DFT results

reaction Ir(CH2CHCHCH2)(Cp)* + O* → Ir(CH2CHCHCH2)* + cyclo[CH(O)CHCHCHCH]* on Ir(100) by harmonic transition-state theory on rev-vdW-DF2 (remark: this method missed its lab check on barriers; the path may rise further; only an estimate, as no saddle converged) → log10 of the forward rate constant in s⁻¹ at 200 °C, per site at unit coverages 9.0, log10 of the forward rate constant in s⁻¹ at 300 °C, per site at unit coverages 9.5, log10 of the forward rate constant in s⁻¹ at 400 °C, per site at unit coverages 9.9, log10 of the reverse rate constant in s⁻¹ at 300 °C, per site at unit coverages -19.9
ferroelectric Pca2_1 Hf₀.₅Zr₀.₅O₂(001) film sandwiched between Ti-terminated TiN(111) electrodes under short-circuit conditions, 8 cation planes thick, ordered alloy, rock-salt TiN strained to fit the film, single domain, polarization counted from cubic fluorite, with Sn in place of all the outermost cations at its top interface, polarized away from the top interface by RPBE on r²SCAN+rVV10 geometries (remark: not checked against measurements; an interface reacted; the film became distorted at an interface) → Ez in the film (+z along the out-of-plane polarization) -10.5 MV/cm
In-Ga-Zn oxide (amorphous, 2:1:2 metal atomic ratio), O atom (bonded to 2 In and 1 Zn; 2.82 Å from the defect) at interstitial H (charge -1; as a hydroxyl; nearest metals In at 2.6 Å, Zn at 2.6 Å, Zn at 2.6 Å, In at 2.7 Å and In at 2.8 Å) by DFT-r2SCAN (remark: such values missed their lab check; a learned potential made the glass; it may ionize in a larger cell; metals trap two of the electrons, and in HSE06 such forms are almost never as stable as charge +1) → C_Q(¹⁷O) 5.23 MHz, asymmetry parameter η of the electric field gradient tensor 0.48
interstitial H in amorphous In-Ga-Sn-O with an In:Ga:Sn atomic ratio of 4:1:1, N = 155 atoms, sample 3, EF − E_CBM = 0, with respect to ½H₂ by DFT-r2SCAN (remark: a learned potential made the glass; not checked against measurements) → formation energy E^f[X^q] of the lowest-energy site, q = +1 -1.51 eV, minimum formation energy across sites in the -1 charge state, excluding non-hydride configurations at -1 1.35 eV